Task: estimate the r²SCAN result for cubic LaFeO₃.
Answer: density of states within about 0.2 eV of the Fermi level 0.297 states/eV per atom, spin polarisation near the Fermi level -34.13 % and largest spin moment on one atom 3.614 μB
In experiments on LaFeO3 (Pnma), the ordered moment is 4.6 μB (for Fe).

Task: estimate the GGA-PBEsol result for Ta2Nb2CN in P3m1 (-1% biaxial strain in the (0001) plane).
Answer: density of states within about 0.2 eV of the Fermi level 0.380 states/eV per atom, energy relative to the unstrained cell 4.278 meV/atom and mean in-plane stress, positive in tension -4.874 GPa

Task: estimate the r²SCAN+rVV10 result for Hf1 S2 Te2 Zr1 in No. 164 (+1% biaxial strain in the (0001) plane).
Answer: density of states within about 0.2 eV of the Fermi level 0.269 states/eV per atom, energy relative to the unstrained cell 2.155 meV/atom and mean in-plane stress, positive in tension 1.157 GPa

Q: What does HSEsol give for Mg1 Pd2 Zn3 in No. 191?
A: The density of states within about 0.2 eV of the Fermi level is 0.297 states/eV per atom.

Q: What does HSE06 give for CoFeB2 in Amm2?
A: The density of states within about 0.2 eV of the Fermi level is 0.209 states/eV per atom, the spin polarisation near the Fermi level is -16.44 % and the largest spin moment on one atom is 2.511 μB.

Q: What does GGA-PBEsol give for CaNiCu in Imma?
A: The density of states within about 0.2 eV of the Fermi level is 0.348 states/eV per atom, the shear modulus (Hill average) is 40.06 GPa, the Young's modulus (Hill average) is 104.7 GPa, the Drude plasma energy (mean over directions) is 3.538 eV, the resistivity times mean free path, ρλ (mean over directions) is 19.26 10⁻¹⁶ Ω m² and the Poisson's ratio (Hill average) is 0.307.

Q: What does HSE06 give for Pb1 Sn1 Te3 Zn1 in No. 44?
A: The density of states within about 0.2 eV of the Fermi level is 0.079 states/eV per atom.

Task: estimate the HSE06 result for Ta3MoC4 in Pmmm.
Answer: density of states within about 0.2 eV of the Fermi level 0.317 states/eV per atom, shear modulus (Hill average) 238.1 GPa, Young's modulus (Hill average) 583.5 GPa, Poisson's ratio (Hill average) 0.225, longitudinal speed of sound in a polycrystal 7.131 km/s and transverse speed of sound in a polycrystal 4.246 km/s

Q: What does GGA-PBEsol give for Cd2 Sc1 Zn1 in No. 216?
A: The density of states within about 0.2 eV of the Fermi level is 0.366 states/eV per atom, the mean Fermi velocity is 6.888 10⁵ m/s, the shear modulus (Hill average) is 31.45 GPa, the Young's modulus (Hill average) is 83.39 GPa, the elastic constant C11 is 99.41 GPa and the elastic constant C12 is 69.85 GPa.

Task: estimate the GGA-PBEsol result for Co1 Cu2 In1 in No. 123 (on the lattice of PdCu2In).
Answer: density of states within about 0.2 eV of the Fermi level 0.759 states/eV per atom, mean Fermi velocity 2.632 10⁵ m/s, spin polarisation near the Fermi level -44.25 %, largest spin moment on one atom 0.614 μB, Drude plasma energy (mean over directions) 3.957 eV and Drude plasma energy (in the basal plane) 4.485 eV

Task: estimate the GGA-PBEsol result for In2 Pd1 Rh1 in No. 225 (on the lattice of PdNiIn2).
Answer: density of states within about 0.2 eV of the Fermi level 0.513 states/eV per atom, mean Fermi velocity 6.726 10⁵ m/s, Drude plasma energy (mean over directions) 6.689 eV and resistivity times mean free path, ρλ (mean over directions) 8.605 10⁻¹⁶ Ω m²

Task: estimate the HSE06 result for Ag1 Ga1 Pt2 in No. 123.
Answer: density of states within about 0.2 eV of the Fermi level 0.178 states/eV per atom, mean Fermi velocity 12.61 10⁵ m/s, shear modulus (Hill average) 57.75 GPa, Young's modulus (Hill average) 155.4 GPa, elastic constant C11 276.8 GPa and elastic constant C12 101.3 GPa

Q: What does HISS give for Al2 Ni1 in No. 11?
A: The density of states within about 0.2 eV of the Fermi level is 0.299 states/eV per atom.

Task: estimate the PBEsol+SOC result for CuPt in P4/nmm.
Answer: density of states within about 0.2 eV of the Fermi level 0.634 states/eV per atom

Q: What does OFR2 give for Cr1 Mo4 in No. 87?
A: The density of states within about 0.2 eV of the Fermi level is 0.669 states/eV per atom.

Q: What does SCAN+rVV10 give for Cu3Au-type Ni₃Sn?
A: The density of states within about 0.2 eV of the Fermi level is 0.654 states/eV per atom and the mean Fermi velocity is 1.515 10⁵ m/s.